Calculated properties

Within DFT (r2SCAN), Be3CoV2 (space group R-3m, No. 166) is found to have a mass density of 5.15 g/cm3, an E_hull (compound itself excluded from the hull) of 18 meV per atom, a cohesive energy of 4.47 eV/atom and a total DOS at the Fermi energy of 0.70 per eV per atom. SnMgAsP (space group I2_12_12_1, No. 24) was studied in DFT (r2SCAN), where its mass density equals 3.93 g/cm3, its E_hull (compound itself excluded from the hull) equals 3 meV per atom and its cohesive energy equals 3.22 eV/atom. Au5Ca6P7 (space group P-62m, No. 189) was studied in DFT (r2SCAN), where its mass density equals 6.38 g/cm3, its E_hull (compound itself excluded from the hull) equals 86 meV per atom, its cohesive energy equals 3.88 eV/atom and its total DOS at the Fermi energy equals 0.20 per eV per atom. Within r2SCAN+rVV10, Si9Sb (space group P2/m) is found to have a mass density of 2.92 g/cm3, an E_hull (compound itself excluded from the hull) of 66 meV per atom and a cohesive energy of 4.55 eV/atom. B4O3N2 (space group Imm2, No. 44) was studied in DFT (r2SCAN), where its mass density equals 3.38 g/cm3, its E_hull (compound itself excluded from the hull) equals 107 meV per atom and its cohesive energy equals 6.68 eV/atom. Within r2SCAN+U+rVV10, MoCsCl4 (space group Cmcm, No. 63) is found to have a mass density of 3.28 g/cm3 and an E_hull (compound itself excluded from the hull) of 123 meV per atom. Dy4Ba3O9 (space group R-3c, No. 167) was studied in DFT (r2SCAN), where its mass density equals 7.37 g/cm3 and its E_hull (compound itself excluded from the hull) equals -5 meV per atom. Within DFT (r2SCAN), AuYGe (space group P6_3mc, No. 186) is found to have a mass density of 9.48 g/cm3, an E_hull (compound itself excluded from the hull) of -98 meV per atom, a cohesive energy of 4.73 eV/atom and a total DOS at the Fermi energy of 0.13 per eV per atom. SnHgTl2Se4 (space group I-42m, No. 121) was studied in DFT (PBE), where its mass density equals 7.22 g/cm3, its E_hull (compound itself excluded from the hull) equals 4 meV per atom and its cohesive energy equals 2.58 eV/atom. In the lab, it shows a density of 7.7871 g/cm³ (tetragonal, X-ray density). C2O2N2S2 (space group P2_12_12, No. 18) was studied in r2SCAN+D4, where its mass density equals 1.66 g/cm3 and its E_hull (compound itself excluded from the hull) equals 373 meV per atom. Within DFT (r2SCAN), rhodium(VI) fluoride (RhF6) (space group R-3, No. 148) is found to have a mass density of 3.70 g/cm3, an E_hull (compound itself excluded from the hull) of -105 meV per atom and a cohesive energy of 2.96 eV/atom. Measurements on RhF6 (phase not stated) find a density of 3.1 g/cm³. U3K2O10 (space group I4/mmm, No. 139) was studied in r2SCAN+U, where its mass density equals 7.08 g/cm3 and its E_hull (compound itself excluded from the hull) equals 133 meV per atom. Within r2SCAN+U+rVV10, monoclinic lithium manganese dioxide is found to have a mass density of 4.28 g/cm3 and an E_hull (compound itself excluded from the hull) of 13 meV per atom. When LiMnO2 (orthorhombic, Pmmn) is measured, the density is 4.2 g/cm³. AlGaLu2O6 (space group P2_1/c, No. 14) was studied in DFT (r2SCAN), where its mass density equals 8.76 g/cm3, its E_hull (compound itself excluded from the hull) equals 24 meV per atom and its cohesive energy equals 6.50 eV/atom. Within DFT (r2SCAN), Mn3Co2CuO8 (space group P-1, No. 2) is found to have a mass density of 5.46 g/cm3, an E_hull (compound itself excluded from the hull) of 43 meV per atom, a cohesive energy of 4.91 eV/atom and a total DOS at the Fermi energy of 0.09 per eV per atom. phase III nitrate of potash was studied in DFT (r2SCAN), where its mass density equals 2.22 g/cm3, its E_hull (compound itself excluded from the hull) equals -142 meV per atom and its cohesive energy equals 3.89 eV/atom. In the lab, KNO3 (Pnma) shows a cohesive energy of 1804.1 kJ/mol (enthalpy of atomisation at 298 K). In the lab, KNO3 (saltpeter, Pnma) shows a density of 2.11 g/cm³ (283.8 K).